r2SCAN+rVV10 run on initially clean β-Si3N4(10-10) surface after adsorption of 4.5 HCl molecules per nm², surface area of 1.32 nm² per cell (remark: a rebuilt layer, which a real surface needn't reach; from a provisional projection) finished: mean ICOHP of the intact back bonds to N before the modification (surface Si bonded to 1 Cl of the added atoms) = -9.27 eV, mean ICOHP of the intact back bonds to N after the modification (surface Si bonded to 1 Cl of the added atoms) = -8.11 eV
r2SCAN+rVV10 run on TiN (100) surface, bare before adsorption, with 16.8 × 10¹⁴ Br atoms/cm² adsorbed, surface area of 0.71 nm² per cell (remark: a rebuilt layer, which a real surface needn't reach; from a provisional projection; the slab may be too thin) finished: mean ICOHP of the intact back bonds to N before the modification (surface Ti bonded to 1 Br of the added atoms) = -3.18 eV, mean ICOHP of the intact back bonds to N after the modification (surface Ti bonded to 1 Br of the added atoms) = -3.93 eV